PtLaMg2(010) surface (Cmcm), film 5.2 angstroms in thickness by r2SCAN+SOC → work function φ 2.71 eV